DFT results

Q: What does HSE06+rVV10 on r2SCAN+rVV10 geometries give for one Mo atom on free-standing graphene with a 21.8° tilt boundary of pentagons and heptagons (remark: not checked against measurements; assumes that the spin changes freely)?
A: The permeation barrier across the sheet, referenced to the landing site is 5.22 eV.

Task: estimate the PBEsol on r2SCAN+rVV10 geometries result for perovskite BaTiO3 with 1 Ga for Ti and 1 Nb for Ti in 8 formula units (lowest arrangement found, stress-free, space group Cm, pseudocubic axes a ≤ b ≤ c) (remark: this method missed its lab check).
Answer: ε∞ along a 5.87, ε∞ (E ∥ b) 5.87 and high-frequency dielectric constant along c 5.71

Q: What does r2SCAN ΔSCF on r2SCAN+rVV10 geometries give for a C atom (bonded to 3 H and C; the lower in binding energy of 2 such; one of 4 alike) of gaseous tris(isopropylcyclopentadienyl)lanthanum (La(iPrCp)3) (single molecule in vacuum) (remark: its lab check passed, but lacked some of these elements)?
A: The C 1s core-electron binding energy (CEBE) relative to vacuum after calibration to a single measured line is 290.16 eV, the carbon 1s core-electron binding energy shift (ΔCEBE) from C bonded to 4 H in gaseous CH4 is -0.68 eV, the initial-state component of the C 1s binding energy shift with respect to C coordinated by 4 H atoms in gaseous CH4 is 0.32 eV and the C 1s BE shift due to final-state effects, referenced to C with 4 bonded H neighbors in CH4 vapor is -1.00 eV.

Q: What does r2SCAN give for an O atom (bonded to 1 Ga and 2 Zn; 3.97 Å from the defect) at an O vacancy holding two H (charge +2; as one H on metal and a hydroxyl; the missing O was bonded to 3 In and 1 Zn; nearest metals In at 2.0 Å, Zn at 2.1 Å, In at 2.3 Å, In at 2.7 Å and Ga at 3.1 Å) in amorphous In-Ga-Zn-O (In:Ga:Zn = 4:2:3) (remark: such values missed their lab check; a learned potential made the glass)?
A: The ¹⁷O C_Q is 5.93 MHz and the η (EFG) is 0.15.